Computed values

Calculations on LaGdGe2Sn2 (Pmm2) (superlattice with a 2 + 2 repeat) with GGA-PBE yield a volume of 26.9 Å³ per atom.

With MACE-MPA-0 (machine-learned potential), we obtain for ordered Ta0.5Nb0.5As0.5P0.5 (Pmn2_1) (superlattice with a 2 + 2 repeat) a volume of 16.5 Å³ per atom.